Relaxed structures from a DFT study of the aqueous cleavage of the Si-O bond of SiF-O at a corner of the prism Si6O9, on the edge between its two triangles, whose other corners bear H (a cluster model of SiO2) by acid hydrolysis with H3O⁺; 3 further explicit waters

They can include metastable forms and fragments. Learned potentials proposed many of the starting structures.

The reactants' complex (1 F, 14 H, 13 O and 6 Si atoms, charge +1, singlet), relaxed in B3LYP-D4 in a continuum of water:
34
pbc="F F F"
F 2.862 -0.128 1.102
Si 1.363 -0.614 0.959
O 1.114 -1.966 1.814
Si -0.209 -2.493 2.656
O -1.113 -3.403 1.648
Si -1.834 -3.276 0.186
O -2.885 -2.012 0.228
Si -2.719 -0.423 -0.14
O -2.268 0.388 1.204
Si -1.093 0.367 2.334
O -1.037 -1.121 3.021
O 0.364 0.531 1.55
O -1.458 -0.348 -1.214
Si -0.21 -1.39 -1.502
O -0.691 -2.84 -0.917
O 1.075 -0.867 -0.615
O 1.671 3.095 1.061
O 3.104 0.771 -2.108
O -0.838 2.327 -2.106
O 1.61 2.78 -1.49
H 0.168 -3.249 3.841
H -2.489 -4.528 -0.168
H -3.934 0.152 -0.699
H -1.287 1.431 3.308
H 0.158 -1.432 -2.909
H 1.227 3.91 1.345
H -1.107 1.414 -1.886
H 3.246 0.686 -3.064
H 2.623 -0.034 -1.846
H 2.197 1.981 -1.741
H -1.029 2.433 -3.051
H 1.137 2.366 1.428
H 1.642 2.914 -0.475
H 0.641 2.576 -1.755

The products' complex (1 F, 14 H, 13 O and 6 Si atoms, charge +1, singlet), relaxed in B3LYP-D4 in a continuum of water:
34
pbc="F F F"
F 1.755 -3.298 1.562
Si 0.861 -2.038 1.174
O -0.509 -2.041 2.051
Si -1.123 -1.03 3.205
O -2.395 -0.231 2.578
Si -2.827 1.024 1.63
O -1.71 2.221 1.792
Si -0.318 2.53 0.982
O 0.94 1.871 1.784
Si 1.371 0.545 2.629
O 0.086 0.039 3.52
O 1.676 -0.686 1.573
O -0.46 1.746 -0.468
Si -1.688 0.873 -1.163
O -2.745 0.569 0.053
O -1.119 -0.565 -1.681
O 2.153 -1.167 -2.367
O 2.207 1.198 -1.513
O 0.135 -0.967 -4.029
O 0.587 -2.164 -0.412
H -1.526 -1.766 4.396
H -4.164 1.48 1.99
H -0.097 3.96 0.806
H 2.533 0.836 3.458
H -2.301 1.635 -2.251
H -0.135 -1.617 -0.833
H 1.733 -1.686 -1.629
H 2.794 1.303 -0.747
H 1.454 -1.138 -3.098
H 1.308 1.397 -1.182
H 2.22 -0.182 -2.004
H 0.18 -0.232 -4.663
H -0.751 -0.67 -2.6
H -0.126 -1.748 -4.545

An intermediate (1 F, 14 H, 13 O and 6 Si atoms, charge +1, singlet), relaxed in B3LYP-D4 in a continuum of water:
34
pbc="F F F"
F 3.234 0.313 0.174
Si 1.673 -0.04 0.425
O 1.102 -1.542 0.822
Si 0.222 -2.197 2.033
O -1.369 -2.043 1.658
Si -2.43 -0.851 1.321
O -2.481 0.204 2.576
Si -1.64 1.587 2.881
O -0.279 1.209 3.695
Si 1.042 0.259 3.448
O 0.527 -1.31 3.38
O 1.696 0.593 2.008
O -1.236 2.173 1.398
Si -0.977 1.424 -0.039
O -1.841 0.006 0.034
O 0.583 1.027 -0.215
O 2.038 1.104 -3.285
O -0.355 0.4 -3.876
O -0.723 -1.453 -2.177
O 1.834 -0.827 -1.369
H 0.538 -3.607 2.23
H -3.743 -1.415 1.03
H -2.437 2.543 3.64
H 1.964 0.455 4.564
H -1.42 2.254 -1.153
H 2.049 -0.159 -2.068
H 2.675 1.061 -4.018
H 0.593 0.742 -3.672
H 2.121 1.998 -2.911
H -0.983 1.131 -3.72
H -0.568 -0.363 -3.208
H -1.087 -2.294 -2.498
H 0.981 -1.233 -1.658
H -1.304 -1.148 -1.45

An intermediate (1 F, 14 H, 13 O and 6 Si atoms, charge +1, singlet), relaxed in B3LYP-D4 in a continuum of water:
34
pbc="F F F"
F -2.372 -1.516 0.105
Si -0.748 -1.398 0.471
O 0.841 -1.753 0.942
Si 2.351 -1.602 0.389
O 3.115 -0.399 1.206
Si 2.782 1.152 1.594
O 2.668 2.031 0.205
Si 1.379 2.375 -0.751
O 1.239 1.223 -1.899
Si 0.972 -0.398 -1.939
O 2.22 -1.154 -1.192
O -0.388 -0.708 -1.085
O 0.052 2.3 0.23
Si -0.211 1.453 1.643
O 1.293 1.228 2.28
O -0.93 0.06 1.321
O -2.364 2.744 -1.147
O -2.525 0.442 -2.035
O -0.685 -3.197 -0.394
O -1.247 -2.406 2.054
H 3.142 -2.823 0.516
H 3.817 1.68 2.475
H 1.503 3.687 -1.375
H 0.858 -0.817 -3.333
H -1.025 2.265 2.545
H -3.302 0.001 -1.644
H -2.268 3.407 -1.851
H -2.486 1.454 -1.669
H -1.704 -0.04 -1.679
H -0.187 -3.882 0.084
H -1.547 -3.584 -0.624
H -1.514 2.749 -0.653
H -2.125 -2.211 2.427
H -0.604 -2.364 2.784

An intermediate (1 F, 14 H, 13 O and 6 Si atoms, charge +1, singlet), relaxed in B3LYP-D4 in a continuum of water:
34
pbc="F F F"
F -2.024 1.324 -0.516
Si -1.146 0.173 0.299
O -1.186 -0.9 -1.013
Si -0.932 -2.478 -1.272
O 0.381 -2.648 -2.251
Si 1.895 -2.047 -2.257
O 2.708 -2.594 -0.934
Si 2.853 -1.989 0.588
O 1.667 -2.601 1.524
Si 0.031 -2.412 1.515
O -0.578 -3.166 0.184
O -0.273 -0.831 1.343
O 2.607 -0.362 0.433
Si 1.943 0.546 -0.744
O 1.805 -0.411 -2.058
O 0.411 1.059 -0.274
O -1.479 3.82 1.426
O 0.027 3.5 -0.886
O -1.269 1.32 1.733
O -2.8 -0.587 0.937
H -2.065 -3.155 -1.899
H 2.581 -2.402 -3.493
H 4.161 -2.281 1.162
H -0.513 -2.999 2.738
H 2.698 1.763 -1.02
H -1.009 3.927 0.568
H -2.389 4.117 1.266
H 0.232 2.053 -0.528
H 0.849 4.013 -0.967
H -0.429 3.6 -1.739
H -0.662 1.139 2.469
H -1.399 2.345 1.621
H -3.528 -0.636 0.29
H -3.169 -0.2 1.751
